At the r2SCAN level, Li2AgO2 (Immm) shows a max. atomic moment of 0.41 μ_B, a J_s of 0.00 T and an energetic preference for ferromagnetism over the lowest-lying alternative ordering of -13 meV per magnetic atom. According to r2SCAN+U, LaBi3Fe4O12 (R3) has a max. atomic moment of 3.93 μ_B, a J_s of 0.00 T and an energetic preference for ferromagnetism over the lowest-lying alternative ordering of -221 meV per magnetic atom. According to r2SCAN+rVV10, Sr2CrRuO6 (R-3) has a max. atomic moment of 2.13 μ_B, a J_s of 0.00 T and an energetic preference for ferromagnetism over the lowest-lying alternative ordering of -299 meV per magnetic atom. At the r2SCAN level, LaGdAl2O6 (R32) shows a max. atomic moment of 6.88 μ_B, a J_s of 0.77 T and an energetic preference for ferromagnetism over the lowest-lying alternative ordering of 0.0 meV per magnetic atom. According to r2SCAN+U, NiGaF6 (P312) has a max. atomic moment of 2.25 μ_B, a J_s of 0.00 T and an energetic preference for ferromagnetism over the lowest-lying alternative ordering of -7 meV per magnetic atom. At the r2SCAN level, LiGd5Tl2N2 (P4/mmm) shows a max. atomic moment of 6.98 μ_B, a J_s of 0.00 T, an abs(P(E_F)) of 0.0 % and an energetic preference for ferromagnetism over the lowest-lying alternative ordering of -15.7 meV per magnetic atom. According to r2SCAN+U, MgMnSi2O6 (P21/c) (remark: the magnetic order is undecided) has a max. atomic moment of 4.17 μ_B, a J_s of 0.00 T and an energetic preference for ferromagnetism over the lowest-lying alternative ordering of -1 meV per magnetic atom. According to r2SCAN, GdOF (P63/m) (remark: the magnetic order is undecided) has a max. atomic moment of 6.81 μ_B, a J_s of 0.00 T and an energetic preference for ferromagnetism over the lowest-lying alternative ordering of -1 meV per magnetic atom. At the r2SCAN level, La2Rh4As3P (P-4m2) shows a max. atomic moment of 0.28 μ_B, a J_s of 0.00 T, an abs(P(E_F)) of 0.0 % and an energetic preference for ferromagnetism over the lowest-lying alternative ordering of -1 meV per magnetic atom. According to PBE, Mn5Ir4Pd (P4/mmm) has a max. atomic moment of 3.31 μ_B, a J_s of 0.00 T, an abs(P(E_F)) of 0.0 % and an energetic preference for ferromagnetism over the lowest-lying alternative ordering of -395 meV per magnetic atom. According to r2SCAN, K3Fe2F7 (I4/mmm) has a max. atomic moment of 3.41 μ_B and a J_s of 0.00 T. According to r2SCAN, ScAl (Cmcm) has a max. atomic moment of 0.23 μ_B, a J_s of 0.13 T, an abs(P(E_F)) of 23 % and an energetic preference for ferromagnetism over the lowest-lying alternative ordering of 1 meV per magnetic atom. According to r2SCAN+rVV10, K3Mo2Cl9 (P63/m) has a max. atomic moment of 1.61 μ_B, a J_s of 0.00 T and an energetic preference for ferromagnetism over the lowest-lying alternative ordering of -164 meV per magnetic atom. According to PBE+U, CrAsO4 (I41md) has a max. atomic moment of 2.36 μ_B, a J_s of 0.00 T and an energetic preference for ferromagnetism over the lowest-lying alternative ordering of -8 meV per magnetic atom. At the r2SCAN+U level, UPuCl8 (I-4) shows a max. atomic moment of 3.96 μ_B, a J_s of 0.27 T and an energetic preference for ferromagnetism over the lowest-lying alternative ordering of 2 meV per magnetic atom. According to r2SCAN+U, FeVF4 (Cmmm) has a max. atomic moment of 3.46 μ_B, a J_s of 0.16 T and an energetic preference for ferromagnetism over the lowest-lying alternative ordering of -20 meV per magnetic atom.